Computed values

Compound, Space group, System, Method, Result
CaMgGe2O6, C2/c, interstitial H, DFT-HSE06, (+/-) CTL above the VBM 4.27 eV; (+/-) CTL below the CBM 0.90 eV
Sn5W8O22, P63/m, "vacancy on the oxygen sublattice (V_O), 2a site at (0, 0, 0.25)", r²SCAN with HSE06 band edges, "zero-phonon transition energy for electron capture by the q = +2 defect 1.31 eV; dFC (electron capture, initial charge state +2) 0.57 eV; mean phonon energy Eph for capture of an electron by the +2 charge state 23 meV; configuration-coordinate crossing-point barrier for electron capture by the +2 charge state 0.25 eV; photoluminescence peak energy for radiative recombination of a conduction-band electron with the defect in charge state +2 0.75 eV; luminescence band width at 300 K for capture of an electron by the defect with charge +2 0.42 eV"